Compound & Symmetry & Case & Theory & Remark & Result \\
\hline
AlGa5P6 & Cm & ε_[010] = -3%, uniaxial & GFN1-xTB (tight binding) & - & E_strained − E_unstrained 6.863 meV per atom; uniaxial stress (+ tensile, − compressive) -3.369 GPa \\
Cr2MnO4 & I41md & +3% biaxial strain parallel to (100), zero out-of-plane strain & PET-OMat-S (machine-learned potential) & doubtful & E_strained − E_unstrained 22.90 meV per atom; average in-plane stress (tensile positive) 9.998 GPa \\
TiHfGeSi3 & C2 & ε = +1% along [100], all other strain components zero & PET-OMAD-S (machine-learned potential) & - & E_strained − E_unstrained 1.246 meV per atom; uniaxial stress (+ tensile, − compressive) 2.579 GPa \\
MoWS2Se2 & P3m1 & +1.5% biaxial strain parallel to (0001), zero out-of-plane strain & PET-MAD-S 1.6+D3(BJ) (machine-learned potential) & - & E_strained − E_unstrained 6.470 meV per atom; average in-plane stress (tensile positive) 3.512 GPa \\
Mg6Zn2Te7Se & Imm2 & -1.5% biaxial strain in the (001) plane & SevenNet-0 (machine-learned potential) & - & E_strained − E_unstrained 3.261 meV per atom; average in-plane stress (tensile positive) -1.329 GPa \\
K3Cl2Br & I4/mmm & ε = +3% along [110], all other strain components zero & GGA-PBEsol & - & E_strained − E_unstrained 2.900 meV per atom; uniaxial stress (+ tensile, − compressive) 0.978 GPa \\
AlBN2 & Cm & +3% uniaxial strain along [010] & GGA-PBEsol & - & E_strained − E_unstrained 15.45 meV per atom; uniaxial stress (+ tensile, − compressive) 18.75 GPa \\
W3V2N5 & P-6m2 & ε_[0001] = +1.2%, uniaxial & PET-MAD-S 1.6 (machine-learned potential) & - & E_strained − E_unstrained 2.460 meV per atom; uniaxial stress (+ tensile, − compressive) 7.063 GPa \\
alpha-CaF2 & - & sheared by +2.25% between the [001] and [110] axes & revPBE & - & E_strained − E_unstrained 0.561 meV per atom; σ_shear 0.540 GPa \\
In4PAs3 & R3m & ε_[11-20] = +2.4%, uniaxial & MACE-MPA-0 (machine-learned potential) & - & E_strained − E_unstrained 3.072 meV per atom; uniaxial stress (+ tensile, − compressive) 1.411 GPa \\
InScYN3 & P3m1 & sheared by +3% between the [11-20] and [1-100] axes & vdW-DF2 & - & E_strained − E_unstrained 3.824 meV per atom; σ_shear 2.918 GPa \\
GePb5C5Sn & Cm & +1% biaxial strain in the (001) plane & GGA-PBEsol & - & E_strained − E_unstrained 2.209 meV per atom; average in-plane stress (tensile positive) 1.811 GPa \\
Hg5Se2Te3 & C2 & under biaxial strain of -3% in the (001) plane & LDA & - & E_strained − E_unstrained 8.538 meV per atom; average in-plane stress (tensile positive) -1.552 GPa \\
NbTaN2 & Pm & ε_[100] = -2%, uniaxial & PET-OMat-S (machine-learned potential) & - & E_strained − E_unstrained 5.534 meV per atom; uniaxial stress (+ tensile, − compressive) -7.588 GPa \\
FeB-type HfSi & - & under biaxial strain of -3% in the (001) plane & PET-MAD-S 1.6 (machine-learned potential) & - & E_strained − E_unstrained 32.18 meV per atom; average in-plane stress (tensile positive) -10.87 GPa \\
Ge4S3Se5 & C2 & under biaxial strain of +1% in the (001) plane & LDA & - & E_strained − E_unstrained 0.905 meV per atom; average in-plane stress (tensile positive) 0.640 GPa \\
In2Sc5N7 & R-3m & under biaxial strain of +2.25% in the (0001) plane & PET-OMat-S (machine-learned potential) & - & E_strained − E_unstrained 15.20 meV per atom; average in-plane stress (tensile positive) 8.800 GPa \\
Sr3BaF8 & R-3m & under biaxial strain of +1% in the (0001) plane & GGA-PBEsol & - & E_strained − E_unstrained 0.821 meV per atom; average in-plane stress (tensile positive) 1.083 GPa \\
SnSi7 & R3m & +2% biaxial strain parallel to (0001), zero out-of-plane strain & GFN1-xTB (tight binding) & - & E_strained − E_unstrained 9.718 meV per atom; average in-plane stress (tensile positive) 3.132 GPa \\
In3P2Sb & P3m1 & +2% biaxial strain parallel to (0001), zero out-of-plane strain & GGA-PBEsol & - & E_strained − E_unstrained 7.938 meV per atom; average in-plane stress (tensile positive) 2.468 GPa \\
Nb4C3 & R-3m & ε_[11-20] = -1.5%, uniaxial & MACE-MPA-0 (machine-learned potential) & doubtful: the cells may differ in a second way, such as a distortion that only some of them made, so their differences needn't come from the stated change & E_strained − E_unstrained 2.317 meV per atom; uniaxial stress (+ tensile, − compressive) -4.871 GPa \\
Pb2RuNbO6 & P4/mmm & +1% biaxial strain in the (001) plane & MACE-MPA-0 (machine-learned potential) & - & E_strained − E_unstrained 2.131 meV per atom; average in-plane stress (tensile positive) 2.485 GPa \\
PtZrSi2 & Pmn21 & under biaxial strain of -1.2% in the (010) plane & PET-OMat-S (machine-learned potential) & - & E_strained − E_unstrained 3.466 meV per atom; average in-plane stress (tensile positive) -3.006 GPa \\
SnTi2ZrS8 & C2/m & ε = +3% along [100], all other strain components zero & GFN1-xTB (tight binding) & doubtful: it relaxed to a cell whose proportions differ from the given one's by over 8% & E_strained − E_unstrained 2.028 meV per atom; uniaxial stress (+ tensile, − compressive) 1.471 GPa \\
AlScIn2N4 & R3m & under biaxial strain of +0.5% in the (0001) plane & SevenNet-0 (machine-learned potential) & - & E_strained − E_unstrained 0.646 meV per atom; average in-plane stress (tensile positive) 1.787 GPa \\
Ta5N6 & P63/mcm & ε_[11-20] = -0.8%, uniaxial & GGA-PBE & - & E_strained − E_unstrained 1.013 meV per atom; uniaxial stress (+ tensile, − compressive) -3.536 GPa \\
anatase TiO2 & I41/amd & +3% biaxial strain in the (001) plane, other dimensions held & GGA-PBE & - & E_strained − E_unstrained 27.75 meV per atom; average in-plane stress (tensile positive) 11.67 GPa \\
InAl5N6 & P31m & under biaxial strain of +1.5% in the (0001) plane & PBEsol+D3(BJ) & - & E_strained − E_unstrained 6.127 meV per atom; average in-plane stress (tensile positive) 5.942 GPa \\
GaInTeSe & Ima2 & ε_[100] = +2%, uniaxial & MACE-MPA-0 (machine-learned potential) & - & E_strained − E_unstrained 1.927 meV per atom; uniaxial stress (+ tensile, − compressive) 1.050 GPa \\
Ge2STe & Cm & ε_[100] = +2.4%, uniaxial & GGA-PBE & - & E_strained − E_unstrained 0.986 meV per atom; uniaxial stress (+ tensile, − compressive) 0.520 GPa \\
Al7GaP8 & Pm & ε_[010] = -1%, uniaxial & GFN1-xTB (tight binding) & - & E_strained − E_unstrained 0.691 meV per atom; uniaxial stress (+ tensile, − compressive) -1.050 GPa \\
alpha-MoNa2O4 & - & +2% biaxial strain parallel to (001), zero out-of-plane strain & BLYP & - & E_strained − E_unstrained 4.024 meV per atom; average in-plane stress (tensile positive) 2.129 GPa \\